Simulation summary

Mn2Bi3Sb3O14 (R-3m)
functional: r²SCAN+U
effective density of valence states at 300 K: 1.5e+20 per cm³
distance to the next valence band of its spin: 0.00 eV
distance to the valence top of the other spin: 0.60 eV

MnGe2O6 (P42/mnm)
functional: r²SCAN+U
effective density of valence states at 300 K: 2.3e+19 per cm³
distance to the next valence band of its spin: 0.45 eV
distance to the valence top of the other spin: 0.11 eV

PuMnLiO6 (P-31c)
functional: r²SCAN
effective density of valence states at 300 K: 1.1e+21 per cm³
distance to the next valence band of its spin: 0.00 eV
distance to the valence top of the other spin: 0.25 eV

Np2YK3S6 (C2/m)
functional: r²SCAN+rVV10
effective density of valence states at 300 K: 4.8e+19 per cm³
distance to the next valence band of its spin: 0.00 eV
distance to the valence top of the other spin: 2.14 eV

UGa2SrBr8 (P2/m)
functional: r²SCAN+U
effective density of valence states at 300 K: 1.4e+20 per cm³
distance to the next valence band of its spin: 0.24 eV
distance to the valence top of the other spin: 0.01 eV

MgCr2Se4 (Fd-3m)
functional: r²SCAN
effective density of valence states at 300 K: 3.5e+20 per cm³
distance to the next valence band of its spin: 0.00 eV
distance to the valence top of the other spin: 0.11 eV

Fe5O8 (C2/m)
functional: r²SCAN+U
effective density of valence states at 300 K: 1.6e+20 per cm³
distance to the next valence band of its spin: 0.28 eV
distance to the valence top of the other spin: 0.32 eV

VTaF6 (R-3m)
functional: r²SCAN+U
effective density of valence states at 300 K: 1.9e+21 per cm³
distance to the valence top of the other spin: 1.04 eV

VScLiF6 (P42nm)
functional: r²SCAN+U
effective density of valence states at 300 K: 1.2e+21 per cm³
distance to the next valence band of its spin: 0.00 eV

UCrBaO6 (C2)
functional: r²SCAN+U
effective density of valence states at 300 K: 1.9e+20 per cm³
distance to the next valence band of its spin: 0.27 eV
distance to the valence top of the other spin: 0.78 eV

NiMg4O5 (C2/m)
functional: r²SCAN+U
effective density of valence states at 300 K: 1.2e+20 per cm³
distance to the next valence band of its spin: 0.00 eV
distance to the valence top of the other spin: 0.50 eV

Ni2CuCaBa2F14 (Cc)
functional: r²SCAN+U
effective density of valence states at 300 K: 6.9e+20 per cm³
distance to the next valence band of its spin: 0.00 eV
distance to the valence top of the other spin: 0.35 eV

C10H22I2N10NiS2 (P-1)
functional: r²SCAN+rVV10
effective density of valence states at 300 K: 6.2e+20 per cm³
distance to the next valence band of its spin: 0.18 eV
distance to the valence top of the other spin: 0.25 eV

CaFe(NO)(CN)5·4H2O (P-1)
functional: r²SCAN+rVV10
effective density of valence states at 300 K: 1.5e+21 per cm³
distance to the next valence band: 0.00 eV

Sn2MnCsCl8 (P-1)
functional: r²SCAN+U+rVV10
effective density of valence states at 300 K: 1.6e+20 per cm³
distance to the next valence band of its spin: 0.17 eV
distance to the valence top of the other spin: 0.04 eV

Y2CuB4O10 (P21/c)
functional: r²SCAN
effective density of valence states at 300 K: 1.4e+21 per cm³
distance to the next valence band of its spin: 0.00 eV
distance to the valence top of the other spin: 0.33 eV

Ti8MgO16 (P1)
functional: r²SCAN+U
effective density of valence states at 300 K: 1.6e+20 per cm³
distance to the next valence band of its spin: 0.23 eV

Tl3TiCl6 (P21/c)
functional: r²SCAN+U+rVV10
effective density of valence states at 300 K: 2.5e+20 per cm³
distance to the next valence band of its spin: 0.00 eV
distance to the valence top of the other spin: 1.14 eV

NpTl3Cl6 (P21/c)
functional: r²SCAN+rVV10
effective density of valence states at 300 K: 6.8e+20 per cm³
distance to the next valence band of its spin: 0.00 eV
distance to the valence top of the other spin: 2.14 eV

V2Ta2GaSe8 (Imm2)
functional: r²SCAN
effective density of valence states at 300 K: 2.5e+20 per cm³
distance to the next valence band of its spin: 0.00 eV
distance to the valence top of the other spin: 0.16 eV

FeF2 (ferrous fluoride) (C2/m)
functional: r²SCAN+U
effective density of valence states at 300 K: 3.6e+21 per cm³
distance to the next valence band of its spin: 0.00 eV
distance to the valence top of the other spin: 0.12 eV

VRb3Cs3Br8 (R-3m)
functional: r²SCAN+U+rVV10
effective density of valence states at 300 K: 1.2e+21 per cm³
distance to the next valence band of its spin: 0.00 eV
distance to the valence top of the other spin: 1.62 eV

MnPb3Br8 (C222)
functional: r²SCAN+U+rVV10
effective density of valence states at 300 K: 9.5e+18 per cm³
distance to the next valence band of its spin: 0.48 eV
distance to the valence top of the other spin: 0.07 eV

K3LaPu2S6 (C2/m)
functional: r²SCAN+rVV10
effective density of valence states at 300 K: 1.9e+20 per cm³
distance to the next valence band of its spin: 0.00 eV
distance to the valence top of the other spin: 1.71 eV

NbCo3O8 (P1)
functional: r²SCAN+U
effective density of valence states at 300 K: 5.5e+20 per cm³
distance to the next valence band of its spin: 0.00 eV
distance to the valence top of the other spin: 0.01 eV

C38H24Co2N6O10 (P-1)
functional: r²SCAN+rVV10
effective density of valence states at 300 K: 1.2e+21 per cm³
distance to the next valence band of its spin: 0.02 eV
distance to the valence top of the other spin: 0.15 eV

In2HfF11 (Ibam)
functional: r²SCAN
effective density of valence states at 300 K: 3.4e+20 per cm³
distance to the next valence band of its spin: 0.00 eV
distance to the valence top of the other spin: 0.04 eV

PaCrCl6 (C2/m)
functional: r²SCAN+U+rVV10
effective density of valence states at 300 K: 2.5e+21 per cm³
distance to the next valence band of its spin: 0.76 eV
distance to the valence top of the other spin: 2.92 eV

La4MgTi3O12 (P-1)
functional: r²SCAN+U
effective density of valence states at 300 K: 2.2e+20 per cm³
distance to the next valence band of its spin: 0.09 eV

GdWO4Br (gadolinium bromotungstate) (P-1)
functional: r²SCAN
effective density of valence states at 300 K: 2.1e+20 per cm³
distance to the next valence band of its spin: 0.59 eV
distance to the valence top of the other spin: 0.03 eV

Cs2Rb3OsO6 (C2/m)
functional: r²SCAN
effective density of valence states at 300 K: 9e+20 per cm³
distance to the next valence band of its spin: 1.68 eV
distance to the valence top of the other spin: 1.46 eV

BaU2S5 (P21/c)
functional: r²SCAN
effective density of valence states at 300 K: 2.5e+20 per cm³
distance to the next valence band of its spin: 0.00 eV
distance to the valence top of the other spin: 0.75 eV